compound & symmetry & case & functional & remark & result \\
\hline
KRbLi2Te2 & P4mm & - & optB88-vdW & - & electron effective mass 0.22 m_0 \\
Ga$_{4}$PBi$_{2}$Sb & P$\bar{4}$2m & - & DFT-HSE06 & doubtful: it includes the strain energy of another functional's geometry & energy of mixing ΔE$_{mix}$ (reference states: Ga$_{4}$PBi$_{3}$ and Ga$_{4}$PSb$_{3}$, both in space group P$\bar{4}$3m) 4.809 meV/atom \\
TiTaMoRh(110) slab & F$\bar{4}$3m & film 6.6 angstroms in thickness & DFT-PBEsol & - & specific surface energy 2.8 J/m2 \\
Sc$_{4}$PAsSb$_{2}$ & P2/m & neutral As interstitial, 32-atom supercell, elemental reference states & BEEF-vdW & doubtful: it includes the strain energy of another functional's geometry & formation energy 2.3 eV \\
MoRu7Co2 & Cm & neutral Co vacancy (site 1 of 2), 30-atom cell, from the pure elements & DFT-PBEsol & - & formation energy 2.6 eV \\
Ta$_{2}$RuN$_{3}$(10$\bar{1}$0) slab & P$\bar{6}$2m & film 13.3 angstroms in thickness & mBEEF & doubtful: it includes the strain energy of another functional's geometry & specific surface energy 2.8 J/m2 \\
La$_{8}$Bi$_{4}$SbTe$_{3}$ & R$\bar{3}$m & neutral Bi vacancy (site 2 of 2), 32 atoms/cell & DFT-r2SCAN & - & average outward displacement of the defect's nearest neighbors -0.009 Å; maximum change in position of a host atom 0.066 Å \\
Ca5Ir3O12 & P-62m & Sn substituting for Ir, 1 in 6 & HSEsol & - & N(E) within ~0.4 eV of E$_{F}$ 0.206 states/eV per atom \\
SrCaCr$_{2}$O$_{8}$ & I$\bar{4}$m2 & - & DFT-HSE06 & - & a 7.422 Å; unit cell dimension c 6.386 Å \\
Hg2Zn3Se2Te3 & R3m & (11-20) surface, 6.5 Å film & DFT-PBEsol & - & specific surface energy 0.3 J/m2 \\
MnFe$_{3}$CoNi(110) slab & P4mm & film 3.5 angstroms in thickness & DFT-r2SCAN & doubtful & spin polarization around the Fermi energy -66.72 % \\
NiAuSn$_{6}$(10$\bar{1}$0) slab & R$\bar{3}$ & film 3.7 angstroms in thickness & DFT-PBEsol & doubtful & N(E) within ~0.2 eV of E$_{F}$ 0.409 states/eV per atom \\
Pt$_{3}$Ag & C2/m & neutral O interstitial defect, 36-atom cell, Ag-rich growth conditions & DFT-r2SCAN & doubtful & formation energy 1.4 eV \\
Rh2NiGa3 & P4/mmm & (110) surface, 8.5 Å film & DFT-r2SCAN & - & specific surface energy 1.2 J/m2 \\
Ta$_{2}$Ru$_{3}$Si$_{2}$ & R3m & neutral Si on the Ru site (site 1 of 3), 28-atom supercell, elemental reference states & DFT (LDA) & doubtful & formation energy 3.4 eV \\
V$_{2}$Mo(110) slab & I4/mmm & film 12.8 angstroms in thickness & r2SCAN+SOC & - & electron work function 4.8 eV \\
Ba1 O8 Ru1 V2 & P$\bar{3}$m1 & (10$\bar{1}$0) surface, film thickness 4.8 Å & DFT-PBEsol & - & N(E) within ~0.2 eV of E$_{F}$ 0.628 states/eV per atom; spin polarization around the Fermi energy 86.17 %; maximum local spin moment 0.457 μ_B \\
Ir$_{3}$Si & I4/mcm & Pb-for-Si substitution, 1 of 8 replaced & TM & doubtful: it includes the strain energy of another functional's geometry & substitutional energy 4.3 eV \\
CaPt$_{4}$Ge$_{2}$ & P4$_{2}$/mnm & - & rev-vdW-DF2 & - & N(E) within ~0.4 eV of E$_{F}$ 0.418 states/eV per atom \\
Cs$_{4}$O$_{5}$At & I4 & N-for-O substitution (site 2 of 2), 1 of 15 replaced & r2SCAN+D3(BJ)-ATM & doubtful: the cell isn't fully relaxed & substitutional energy 4.4 eV \\
Nb$_{8}$V$_{2}$Mo & - & (100) film, ~8 Å thick, indexed on the ordered crystal's axes & optB88-vdW & - & electron work function 4.1 eV \\
Cs$_{2}$WClBr$_{5}$ & I4mm & neutral W interstitial, 36-atom supercell, elemental reference states & rev-vdW-DF2 & doubtful: it includes the strain energy of another functional's geometry & formation energy 3.0 eV \\
Ba$_{4}$AgZn & P4/mmm & Mg-for-Zn substitution, 1 of 4 replaced & DFT-HSE06 & - & substitutional energy 0.4 eV \\
CuHgInTe$_{3}$(010) slab & Cm & film 4.4 angstroms in thickness & DFT-PBEsol & - & E$_{vac}$ − E$_{VBM}$ 4.7 eV \\